Calculated properties

Mg3Rh2Cu2CdSb4 (Pm)
functional: r2SCAN+rVV10
average volume per atom: 19.9 Å^3/atom

RbCdAs (P6₃/mmc, hexagonal), neutral Cd vacancy, Cd-rich
functional: r2SCAN+rVV10
E_form: 2.05 eV

Lu₂Mg₃O₆ (Fddd, orthorhombic)
functional: hybrid DFT (HSE06)
calculated band gap Eg: 5.81 eV

Ru₂MnSn (Fm-3m, cubic), (110)-oriented surface
functional: RPBE
remark: on (110), nearest to Mn
Ea(N₂(g) dissociative adsorption, RPBE): 1.15 eV
N₂ dissociation TS energy (RPBE): 1.15 eV
E_ads(dissociated N₂, adjacent fragments, RPBE): 0.41 eV

Gd₂MgZrO₆ (Ibca, orthorhombic)
functional: hybrid DFT (HSE06)
remark: without LO-TO splitting
maximum zone-center phonon frequency (no LO-TO splitting): 673 1/cm

GeSi₂O₆ (C2, monoclinic)
functional: DFT (r2SCAN)
magnetic moment per atom: 0.00 μB per atom

FePt8 (I4/mmm)
functional: DFT (r2SCAN)
maximum local magnetic moment: 3.58 Bohr magnetons
μ0M: 0.51 T
magnitude of the spin polarization at the Fermi level: 4 %
energy of the lowest non-ferromagnetic order relative to the ferromagnetic state: 46 meV per magnetic atom

Hf5C4N (Immm), (105) surface
functional: DFT (r2SCAN)
specific surface energy: 1.81 J m⁻²

LaPaC₂ (R-3m, rhombohedral)
functional: r2SCAN+rVV10
mass density: 9.01 g/cm^3
energy above the lowest-energy combination of other phases: 71 meV atom⁻¹
E_coh: 6.99 eV/atom
density of states at the Fermi energy: 0.49 per eV per atom

Cu₃Ga₅As₂S₆ (I-43m, cubic), no spin
functional: DFT (r2SCAN)
mass density: 4.66 g/cm^3
E_coh: 3.71 eV/atom

MnSi₂(P₂O₇)₃ (P2₁/c, monoclinic)
functional: r2SCAN+U
average volume per atom: 10.9 Å^3/atom

NiSi₂ (Fm-3m, cubic), (111)-oriented surface, sites: 2
functional: RPA, on RPBE's structures
H adsorption energy (RPA): -0.20 eV
RPA adsorption energy of CO: 0.32 eV
RPA adsorption energy of H relative to that of CO: -0.51 eV

β-InSe, (0001)-oriented surface
functional: DFT (r2SCAN)
ionization potential: 5.95 eV

KY₂CuS₄ (Cmcm, orthorhombic), (011)-oriented surface
functional: DFT (r2SCAN)
specific surface energy: 0.66 J m⁻²

BaLa₂Mn₂O₇ (I4/mmm, tetragonal)
functional: DFT (r2SCAN)
shear modulus: 78 GPa
elastic modulus (E): 201 GPa

Mg₈(TeO₄)(SO₄)₇ (Cmm2, orthorhombic)
functional: DFT-PBEsol
average volume per atom: 11.4 Å^3/atom

Pt₂CuAg (R-3m, rhombohedral), (0001)-oriented surface
functional: r2SCAN+rVV10
specific surface energy: 1.56 J m⁻²

Pd₂SiSe₄ (I422, tetragonal)
functional: rev-vdW-DF2
magnetic moment per atom: 0.00 μB per atom

NaCa₃MgRu₂Si₂ (P4/nmm, tetragonal)
functional: r2SCAN+rVV10
average volume per atom: 24.9 Å^3/atom

Fe4Pd5B (Cm)
functional: DFT (r2SCAN)
ΔHf: -0.04 eV/atom

CeB₂ (P6/mmm, hexagonal), (20-21)-oriented surface
functional: DFT (r2SCAN)
E_vac − EF: 2.90 eV

PdTiF8 (C2)
functional: r2SCAN+rVV10
shear modulus: 23 GPa
elastic modulus (E): 58 GPa

Ti₂Ta₂Nb₃B₄C₄ (Immm, orthorhombic)
functional: DFT (r2SCAN)
mass density: 8.62 g/cm^3
energy above the lowest-energy combination of other phases: 26 meV atom⁻¹
E_coh: 7.51 eV/atom
density of states at the Fermi energy: 0.26 per eV per atom

Ba₉PbBi₁₆O₃₄ (P1, triclinic)
functional: DFT (r2SCAN)
calculated band gap Eg: 2.03 eV